Task: estimate the DFT-LDA result for Hf₂Ge (No. 140) (shear strain of +4.5% between the [001] and [110] directions).
Answer: density of states within about 0.2 eV of the Fermi level 0.406 states/eV per atom

Task: estimate the r2SCAN meta-GGA result for V₂MoCr (No. 225) (uniaxial strain ε = +0.75% along [110]).
Answer: density of states within about 0.2 eV of the Fermi level 0.843 states/eV per atom and mean Fermi velocity 5.078 10⁵ m/s

Task: estimate the HSE06 hybrid DFT result for ScTiRe4 (F-43m).
Answer: density of states within about 0.2 eV of the Fermi level 0.696 states/eV per atom

Q: What does DFT (PBEsol) give for orthorhombic SrCuO₂?
A: The density of states within about 0.2 eV of the Fermi level is 0.170 states/eV per atom.

Task: estimate the DFT (PBEsol) result for Ge₃Si₆C (No. 160).
Answer: density of states within about 0.2 eV of the Fermi level 0.100 states/eV per atom

Task: estimate the MS-B86bl result for ScRhPt₂ (No. 123).
Answer: density of states within about 0.2 eV of the Fermi level 0.714 states/eV per atom and mean Fermi velocity 4.735 10⁵ m/s

Task: estimate the HISS result for LaYPd₂ (No. 38).
Answer: density of states within about 0.2 eV of the Fermi level 0.520 states/eV per atom and mean Fermi velocity 5.481 10⁵ m/s

Task: estimate the r2SCAN meta-GGA result for TaNbSiGe (Pmm2).
Answer: density of states within about 0.2 eV of the Fermi level 0.372 states/eV per atom, mean Fermi velocity 6.875 10⁵ m/s, Drude plasma energy (mean over directions) 5.744 eV and resistivity times mean free path, ρλ (mean over directions) 11.88 10⁻¹⁶ Ω m²

Task: estimate the LAK result for Lu3Zr2N4 (P-3m1).
Answer: density of states within about 0.2 eV of the Fermi level 0.391 states/eV per atom

Task: estimate the r2SCAN meta-GGA result for WPd₄ (No. 87).
Answer: density of states within about 0.2 eV of the Fermi level 0.701 states/eV per atom

Task: estimate the MGGAC result for MoVP (No. 189) (fixed NbVP cell).
Answer: density of states within about 0.2 eV of the Fermi level 0.805 states/eV per atom

Q: What does OFR2 give for delta-tungsten mononitride?
A: The density of states within about 0.2 eV of the Fermi level is 0.507 states/eV per atom and the mean Fermi velocity is 7.167 10⁵ m/s.

Q: What does SOGGA give for beta-LiAl (Fd-3m) (+2.25% biaxial strain in the (110) plane)?
A: The density of states within about 0.2 eV of the Fermi level is 0.205 states/eV per atom, the mean Fermi velocity is 5.595 10⁵ m/s, the Drude plasma energy (mean over directions) is 3.247 eV, the resistivity times mean free path, ρλ (mean over directions) is 29.66 10⁻¹⁶ Ω m², the energy relative to the unstrained cell is 5.462 meV/atom and the mean in-plane stress, positive in tension is 2.655 GPa.

Q: What does DFT (PBEsol) give for Sr₂Zn₄InGaGe₂ (No. 38)?
A: The density of states within about 0.2 eV of the Fermi level is 0.236 states/eV per atom, the shear modulus (Hill average) is 37.59 GPa, the Young's modulus (Hill average) is 93.27 GPa, the Poisson's ratio (Hill average) is 0.241, the longitudinal speed of sound in a polycrystal is 4.207 km/s and the transverse speed of sound in a polycrystal is 2.458 km/s.

Q: What does SCAN give for Mg₃Pt₂Au (No. 123) (ε_biax = +1.5% in the (110) plane, all other strains zero)?
A: The density of states within about 0.2 eV of the Fermi level is 0.232 states/eV per atom.

Task: estimate the HSE06 hybrid DFT result for Nb2Cr3Mo (R-3m) (-0.5% biaxial strain in the (0001) plane).
Answer: density of states within about 0.2 eV of the Fermi level 0.564 states/eV per atom, energy relative to the unstrained cell 0.675 meV/atom and mean in-plane stress, positive in tension -1.736 GPa

Q: What does DFT (PBEsol) give for Ti₃Pt₄ (No. 139) (uniaxial strain ε = +1.6% along [100])?
A: The density of states within about 0.2 eV of the Fermi level is 0.799 states/eV per atom, the energy relative to the unstrained cell is 0.689 meV/atom and the uniaxial stress, positive in tension is 0.896 GPa.

Task: estimate the revTPSS result for SnGe₄ (No. 160).
Answer: density of states within about 0.2 eV of the Fermi level 0.047 states/eV per atom

Q: What does HSE06 hybrid DFT give for Ga3AlN2P2 (P3m1) (on the lattice of Ga3AlN2As2)?
A: The density of states within about 0.2 eV of the Fermi level is 0.037 states/eV per atom.

Task: estimate the r2SCAN meta-GGA result for Ca₃MgO (No. 221).
Answer: density of states within about 0.2 eV of the Fermi level 0.517 states/eV per atom, Drude plasma energy (mean over directions) 3.868 eV and resistivity times mean free path, ρλ (mean over directions) 17.50 10⁻¹⁶ Ω m²

Task: estimate the optB88-vdW result for HfZrTa₂Si₂ (No. 8).
Answer: density of states within about 0.2 eV of the Fermi level 0.540 states/eV per atom

Task: estimate the HSE06 hybrid DFT result for CaMgGa₂Al (No. 119).
Answer: density of states within about 0.2 eV of the Fermi level 0.199 states/eV per atom

Q: What does r2SCAN meta-GGA give for ZrMo₂SiC₄ (No. 156) ((10-10) biaxial strain, ε = -1%)?
A: The density of states within about 0.2 eV of the Fermi level is 0.321 states/eV per atom, the energy relative to the unstrained cell is 2.354 meV/atom and the mean in-plane stress, positive in tension is -2.873 GPa.

Task: estimate the WC result for Ti3Co (Immm) (+1.5% shear strain between [100] and [001]).
Answer: density of states within about 0.2 eV of the Fermi level 1.195 states/eV per atom, mean Fermi velocity 2.420 10⁵ m/s, energy relative to the unstrained cell 0.651 meV/atom and shear stress 0.977 GPa